Calculated properties

Task: estimate the PBE+U result for MnSn2O5 in Cmcm.
Answer: magnetization M 0.0 μB/atom